DFT results

| formula | space group | system | theory | remark | isotropic hyperfine parameter a for ²⁷Al [MHz] | ²⁷Al anisotropic hyperfine constant b (A∥ = a + 2b) [MHz] |
|---|---|---|---|---|---|---|
| α-aluminum(III) oxide | - | substitutional yttrium on the aluminum site next to substitutional yttrium on the aluminum site, charge +1, spin 1/2, about C1 symmetry, nucleus: Al with 6 O at 1.85 to 1.97 Å, 1.88 Å from the atom with the most spin | r2SCAN on HSE06 geometries | the isotropic part lacks core polarization | -13.4 | 0.63 |
| wurtzite aluminium nitride | P63mc | substitutional silicon on the aluminum site next to a nitrogen interstitial, charge -1, spin 1/2, about C1 symmetry, nucleus: Al with 4 N at 1.86 to 1.90 Å, 4.98 Å from the atom with the most spin | PBEsol on HSE06 geometries | this charge is never the stable one; the isotropic part lacks core polarization | 31.3 | 0.88 |